DFT results

MgGeO3 ilmenite, temperature: 300, grain: 20, mass of: Mg, mass: 6.9 by Boltzmann equation in r²SCAN+rVV10, with Mg's mass set to 6.9 → orientationally averaged lattice thermal conductivity κ_lat with boundary scattering in 20 nm grains and the mass of one element changed (r²SCAN-BTE, T = 300 K) 6.16 W/m·K
trigonal AlSiO3 (P-31m, #162), temperature: 300, grain: 20, mass of: Al, mass: 69.7 by Boltzmann equation in r²SCAN, with Al's mass set to 69.7 → orientationally averaged lattice thermal conductivity κ_lat with boundary scattering in 20 nm grains and the mass of one element changed (r²SCAN-BTE, T = 300 K) 7.65 W/m·K
rhombohedral ordered CaTe0.5S0.5 (R3m, #160), temperature: 300, grain: 20, mass of: S, mass: 79.0 by Boltzmann equation in r²SCAN+rVV10, with S's mass set to 79 → orientationally averaged lattice thermal conductivity κ_lat with boundary scattering in 20 nm grains and the mass of one element changed (r²SCAN-BTE, T = 300 K) 1.46 W/m·K
CeGaSbO6 (P312), temperature: 300, grain: 20, mass of: Ce, mass: 40.0 by Boltzmann equation in r²SCAN, with Ce's mass set to 40 → orientationally averaged lattice thermal conductivity κ_lat with boundary scattering in 20 nm grains and the mass of one element changed (r²SCAN-BTE, T = 300 K) 4.37 W/m·K